DFT results

- RbBi₄Se₇ (C2/m), (512̄) surface plane: DFT-r2SCAN E_surf 0.22 J/m^2
- BaTa₂O₆ (P3̄1m), (0001) surface plane: HSE06, as a correction to r2SCAN (remark: about 2.6 eV more on a face of like energy) HSE06 electron affinity -0.58 eV, HSE06 ionization potential 5.41 eV